Calculated properties

DFT (PBEsol) run on wurtzite Ga0.75Sc0.25N with La on 16.7% of the cation sites, stress-free, one quasi-random Ga28Sc12La8N48 cell, lowest unconstrained path found for polarization reversal in 48 formula units (remark: not checked against measurements) finished: polarisation switching barrier = 32.4 meV per formula unit
DFT (PBEsol) run on cubic RhAl (No. 221), O atoms randomly occupying interstitial sites, N_defects/N_sites = 6.1/100 finished: d_min(O–O) = 2.37 Å, minimum interatomic distance r_min for O-Al pairs = 1.75 Å, minimum interatomic distance r_min for O-Rh pairs = 2.02 Å, d_min(Al–Al) = 2.76 Å, minimum interatomic distance r_min for Al-Rh pairs = 2.32 Å, d_min(Rh–Rh) = 2.67 Å
rev-vdW-DF2 run on Mo(110) with one Mo atom 4.4 Å below the surface replaced by P finished: z(P) − z(top atoms of clean surface) = -4.52 Å, off-site displacement of P = 0.15 Å, shortest d(P–Mo) = 2.61 Å, P Bader charge = -0.85 e, largest shift in a host atom's position = 0.08 Å
rev-vdW-DF2 run on CH3CH* + O* -> CH3C* + OH* on Rh (111) (remark: this method missed its lab check; only an estimate, as no saddle converged) finished: barrier height from the separately adsorbed reactants = 0.77 eV